DFT results

crystal & space group & case & theory & remark & relative energy vs. the P3m1 ordering with 8% heteroatomic pairs [meV/atom] \\
\hline
Mo$_{2}$SSe$_{2}$Te & P3m1 & P3m1-ordered, unlike-pair fraction 23% & DFT-LDA & doubtful: it includes the strain energy of another functional's geometry & -2.327 \\